DFT results

Si, substitutional Te impurity adjacent to a substitutional Au impurity, defect charge +1, total spin 1, approximate point group C3v; hybrid DFT (HSE06) (remark: the ground state is unsure); sum of Au atomic spin populations 0.36 electrons; sum of Si atomic spin populations 1.63 electrons; sum of Te atomic spin populations 0.01 electrons